With r2SCAN+rVV10, we obtain for Ag2Al2Te3S in C2 an isochoric specific heat at 298 K of 0.271 J/(g K).

Calculations on BaSn3O4 in P-62c with r2SCAN meta-GGA yield an isochoric specific heat at 298 K of 0.306 J/(g K).

Calculations on MnMgF6 in R-3 with r2SCAN+U yield an isochoric specific heat at 298 K of 0.809 J/(g K).

Calculations on NiTe6O13 in R-3 with r2SCAN+U yield an isochoric specific heat at 298 K of 0.382 J/(g K).

With r2SCAN meta-GGA, we obtain for Al2Ca5Si2N8 in Pbcn an isochoric specific heat at 298 K of 0.711 J/(g K).

Calculations on t-Na3SbS4 with r2SCAN meta-GGA yield an isochoric specific heat at 298 K of 0.582 J/(g K).

Calculations on Cu2LiAsS4 in I-42m with r2SCAN meta-GGA yield an isochoric specific heat at 298 K of 0.530 J/(g K).

Calculations on HgMgS2 in R3m with r2SCAN meta-GGA yield an isochoric specific heat at 298 K of 0.314 J/(g K).

Calculations on ZnAg2SiTe4 in I-42m with r2SCAN+rVV10 yield an isochoric specific heat at 298 K of 0.233 J/(g K).

Calculations on SrGeN2 in C2/c with r2SCAN meta-GGA yield an isochoric specific heat at 298 K of 0.404 J/(g K).

With r2SCAN meta-GGA, we obtain for MgSnP2O8 in C2/m an isochoric specific heat at 298 K of 0.577 J/(g K).

With r2SCAN+rVV10, we obtain for La2Br5 in P21/m an isochoric specific heat at 298 K of 0.251 J/(g K).

With r2SCAN meta-GGA, we obtain for Al2CaSiO6 in Cc an isochoric specific heat at 298 K of 0.752 J/(g K).

With r2SCAN+U+rVV10, we obtain for FeBr3 in R-3 an isochoric specific heat at 298 K of 0.325 J/(g K).

Calculations on LiSiBO4 in I-4 with r2SCAN meta-GGA yield an isochoric specific heat at 298 K of 0.895 J/(g K).

With r2SCAN+U, we obtain for Fe14O15 in P-1 an isochoric specific heat at 298 K of 0.586 J/(g K).

Calculations on rutile CoF2 with r2SCAN+U yield an isochoric specific heat at 298 K of 0.658 J/(g K).

Calculations on BiPO4 in P21/m with r2SCAN meta-GGA yield an isochoric specific heat at 298 K of 0.339 J/(g K).

Calculations on Cu2Sr5O8 in I4/mmm with r2SCAN meta-GGA yield an isochoric specific heat at 298 K of 0.450 J/(g K).

With r2SCAN+rVV10, we obtain for Rb3K2AuBi2 in R-3m an isochoric specific heat at 298 K of 0.208 J/(g K).

Calculations on TaIrSi in F-43m with r2SCAN meta-GGA yield an isochoric specific heat at 298 K of 0.169 J/(g K).

With r2SCAN meta-GGA, we obtain for AlCuSeS in I212121 an isochoric specific heat at 298 K of 0.442 J/(g K).

Calculations on ScAuBa2O4 in P4/mmm with r2SCAN meta-GGA yield an isochoric specific heat at 298 K of 0.294 J/(g K).

Calculations on Cd4MgO5 in I4/m with r2SCAN meta-GGA yield an isochoric specific heat at 298 K of 0.390 J/(g K).